DFT results

Formula, Symmetry, Method, Result
TiNi4Ge, No. 12, DFT-r2SCAN, ρλ product along the least favorable axis 17.0 ×10⁻¹⁶ Ω m²
Zr2RuRh, No. 123, DFT-r2SCAN, ρλ product along the least favorable axis 9.28 ×10⁻¹⁶ Ω m²
V2Fe4GeSi, P4/mmm, DFT-r2SCAN, ρλ product along the least favorable axis 19.4 ×10⁻¹⁶ Ω m²
U2Ti3Si4, P21/c, DFT-r2SCAN, ρλ product along the least favorable axis 40.9 ×10⁻¹⁶ Ω m²; spin polarization of the current 9 %
Cu6InAl6, No. 71, DFT-r2SCAN, ρλ product along the least favorable axis 10.8 ×10⁻¹⁶ Ω m²
PdAg2Au8, No. 12, DFT-r2SCAN, ρλ product along the least favorable axis 11.4 ×10⁻¹⁶ Ω m²
MnAu2Zn6, No. 12, DFT-r2SCAN, ρλ product along the least favorable axis 19.7 ×10⁻¹⁶ Ω m²
Ti2AgN, No. 59, DFT-r2SCAN, ρλ product along the least favorable axis 44.0 ×10⁻¹⁶ Ω m²
Y2CoSi2, No. 12, DFT-r2SCAN, ρλ product along the least favorable axis 39.6 ×10⁻¹⁶ Ω m²; spin polarization of the current 61 %
Zr2Cr2Ge2C, No. 12, DFT-r2SCAN, ρλ product along the least favorable axis 23.6 ×10⁻¹⁶ Ω m²
Sc2NiOs3, No. 166, DFT-r2SCAN, ρλ product along the least favorable axis 40.7 ×10⁻¹⁶ Ω m²
InZrS2, P3m1, r2SCAN+rVV10, ρλ product along the least favorable axis 80.8 ×10⁻¹⁶ Ω m²